Simulation summary

Formula  Theory  Remark  D(0 K) [eV]
removal of one neutral fluorine atom from gaseous MnF3⁻ to leave MnF2⁻  ωB97M-V//ωB97X-D3(BJ)  not checked against measurements  5.39